DFT results

formula, system, theory, remark, result
Cu-doped Σ9 (221)[1-10] symmetric tilt grain boundary in bcc Mo, A = 0.89 nm² per solute, RPBE, the same calculation in r2SCAN missed its lab check, "E_seg,min (from a bulk Mo substitutional site, negative if bound) -1.27 eV"
Ti segregant at the coincidence interface between Mo(110) and β-Si3N4(0001), "substitution at the most open Mo site, coverage one solute per 1.05 nm², 15 and 2 surface cells matched, relative rotation 19.5°, Si3N4 strained 3.6% and 1.5%", r2SCAN, "not checked against measurements; an idealized interface, with no sites tried inside the Si3N4", segregation energy ΔE_seg from a bulk Mo substitutional site (negative if bound) -0.38 eV
F at the Mo(110)/Ru(0001) coincidence interface, "1 solute per 1.05 nm², 15:16 surface unit cell match, twist angle 24.7°, Ru strain 3% and 0.9%", r2SCAN, "not checked against measurements; an idealized interface, with no sites tried inside the Ru", "E_seg,min (from a bulk Mo substitutional site, negative if bound) -1.46 eV"
Cl segregant at the N-terminated Mo(110)/TiN(111) coincidence interface, "1 solute per 0.98 nm², 14:13 surface unit cell match, twist angle 0.8°, TiN strain 0.2% and -2.7%", RPBE, "not checked against measurements; an idealized interface, with no sites tried inside the TiN", "E_seg,min (from a bulk Mo substitutional site, negative if bound) -1.43 eV"
Re at the coincidence interface of Mo(110) with N-terminated WC-type TaN(0001), "substituting on the most open Mo site, one solute atom per 1.05 nm², matched at 15:14 surface cells, rotated by 0.4°, TaN strained by 1.4% and -0.7%", r2SCAN, "not checked against measurements; an idealized interface, with no sites tried inside the TaN", segregation energy ΔE_seg from a bulk Mo substitutional site (negative if bound) -0.13 eV